First-principles data

Crystal & Symmetry & Case & Theory & Remark & Result \\
\hline
baddeleyite (ZrO₂) & - & Nb at the Zr position next to Sc at the Zr position (NbZr–ScZr), charge 0, atom: Sc with 7 O at 2.06 to 2.28 Å, part of the defect & PBEsol ΔSCF on r²SCAN geometries & such values missed their lab check, which had only other elements & core-level Sc 2p binding-energy shift (relative to Sc on Zr's site at charge -1) 0.28 eV \\
wurtzite GaN & P63mc & Ge on Ga's site next to Sc on Ga's site, charge +1, atom: Sc with 4 N at 2.05 to 2.10 Å, part of the defect & PBEsol ΔSCF on r²SCAN geometries & such values missed their lab check, which had only other elements & core-level Sc 2p binding-energy shift (relative to Sc on Ga's site at charge 0) 0.49 eV \\